DFT results

Ni3ZnGa2 (No. 164) | DFT-r2SCAN | density 8.93 g/cm³ | energy above competing phases 10 meV/atom | cohesive energy 3.87 eV/atom | states at Fermi level 0.47 per eV per atom
Ca3Mn4Sc2O11 (No. 12) | r²SCAN+U | volume 11.5 Å³/atom
Tl2Sn2S5 (No. 15) | r²SCAN+rVV10 | density 5.73 g/cm³ | cohesive energy 3.51 eV/atom; vs measured: density 5.73 g/cm³ (monoclinic, calculated from lattice parameters, X-ray)
GdBO3 (No. 19) | DFT-PBE | energy of formation -2.98 eV/atom
MnAs (P63/mmc) | DFT-r2SCAN | density 5.03 g/cm³ | energy above competing phases 136 meV/atom | cohesive energy 3.36 eV/atom | states at Fermi level 0.25 per eV per atom; vs measured: MnAs (phase not stated): density 6.18 g/cm³ (hexagonal)
KCo4S4 (No. 65) | DFT-HSE06 | band gap by HSE06 0.94 eV
Hf6Al2O (No. 139) | DFT-r2SCAN | energy of formation -0.72 eV/atom
FrCsTe (No. 189) | r²SCAN+rVV10 | energy of formation -1.20 eV/atom